First-principles data

crystal & space group & method & calculated min. direct gap [eV] & renormalisation factor Z at the valence-band maximum & quasi-particle pole strength at the conduction band bottom & calculated Eg^SOC [eV] & calculated Eg^dir (with SOC) [eV] \\
\hline
tetragonal ordered MgSn₀.₅Ge₀.₅P₂ & I4̄ & GW (G₀W₀@r2SCAN) & 2.47 & 0.76 & 0.79 & 2.46 & 2.46 \\